The reaction SiH4(g) → SiH3* + H* (dissociative adsorption; SiH3 goes to the In adatom and H to the In rest atom) at an adatom and the nearest rest atom (bare In and bare In) on InN(0001)-(2×2)-In_ad, clean surface (1.30 nm² simulation cell) was studied in transition-state theory on r2SCAN+rVV10 (remark: this method missed its lab check on barriers; other bonds change too), where its log10 of the reaction rate per free site in s⁻¹ from the gas at 1 Torr and 400 °C equals 3.8, its log10 of the reaction rate per free site in s⁻¹ from the gas at 1 Torr and 550 °C equals 3.6, its log10 of the reaction rate per free site in s⁻¹ from the gas at 1 Torr and 700 °C equals 3.4, its common logarithm of the rate constant in s⁻¹ for the adsorbed reactant to cross the barrier at 400 °C equals 9.7, its common logarithm of the rate constant in s⁻¹ for the adsorbed reactant to cross the barrier at 550 °C equals 9.9 and its common logarithm of the rate constant in s⁻¹ for the adsorbed reactant to cross the barrier at 700 °C equals 10.0.
D019 Ni3Zr (cell and coordinates from the r²SCAN meta-GGA) was studied in DFT (r2SCAN), where its ρλ along the a axis at constant λ equals 50.0 ×10⁻¹⁶ Ω m², its ρλ along the c axis at constant λ equals 17.4 ×10⁻¹⁶ Ω m² and its ρλ product (constant mean free path, from the direction-averaged conductivity) equals 30.8 ×10⁻¹⁶ Ω m².
Within r2SCAN on HSE06 geometries, Ga on N's site in wurtzite GaN in P63mc (charge 0, spin 1, about C3v symmetry, nucleus: N with 4 Ga at 1.91 to 1.96 Å, 3.28 Å from the atom with the most spin, mean of 3 alike) is found to have a quadrupolar coupling constant CQ for nitrogen-14 of -0.92 MHz and a N↑ − N↓ in the atom's Voronoi cell of 0.015 electrons.
Rh(EtCp)(chd) adsorbed on Rh(211) (chd: 1,3-cyclohexadiene) was studied in detailed balance with unit sticking on r2SCAN+rVV10//rev-vdW-DF2 (remark: the same calculation in rev-vdW-DF2 missed its lab check on binding energies; the slab's lower magnetic state isn't used), where its base-10 logarithm of the desorption rate constant in s⁻¹ at 200 °C equals -27.3, its base-10 logarithm of the desorption rate constant in s⁻¹ at 300 °C equals -19.2 and its base-10 logarithm of the desorption rate constant in s⁻¹ at 400 °C equals -13.6.
A Zn atom (bonded to 4 O; 3.30 Å from the defect) at an O vacancy holding two H (charge 0; as two H on metals; the missing O was bonded to 1 In and 3 Zn; nearest metals Zn at 1.9 Å, In at 2.0 Å, Zn at 2.1 Å, Zn at 2.9 Å and Zn at 3.1 Å) in reduced-density amorphous InGaZnO4 (ρ = 4.75 g cm⁻³) was studied in HSE06 on r2SCAN geometries (remark: such values missed their lab check; a learned potential made the glass), where its zinc-67 quadrupolar coupling C_Q equals -22.5 MHz.
An ordered monolayer of the sulfonic acid C4H10O3S (R-SO3H → RSO3* + ½ H2, R = butyl) on bare Ru(0001) substrate (3.97 × 10¹⁴ molecules/cm², 1 per cell) was studied in rev-vdW-DF2 (remark: this kind of calculation missed its lab check; such changes were mostly too negative), where its coating-induced work function change equals -2.93 eV.
Within rev-vdW-DF2, the reaction Al(N(CH3)2)3* + Ti(N(CH3)2)2Cl2* → Al(N(CH3)2)3Cl* + Ti(N(CH3)2)2Cl* on Al-terminated Al3Ti(110) (remark: close to its periodic image, so may depend on the cell's size; a much lower path may exist) is found to have a Ti–Cl distance in the transition state, breaking bond of 3.06 angstrom, a length of the forming Al-Cl bond in the transition state of 2.91 angstrom, a transition-state imaginary-mode wavenumber with immobile slab atoms, sign dropped of 103 cm⁻¹, a net Bader charge of the adsorbate at the transition state of -1.88 e and a zero-point energy correction to the forward activation energy of -0.04 eV.
Si_N in beta-Si3N4 in P63/m, hexagonal (3-fold Si-coordinated N site, mean distance 1.73 Å, total magnetic moment 0 μB for q = +1 and 1 μB for q = 0) was studied in DD-r2SCAN (remark: one charge is never the lowest (negative U)), where its ΔQ (+1/0) equals 3.52 amu^½ Å and its largest atom displacement on changing charge state, +1/0 equals 0.57 angstrom.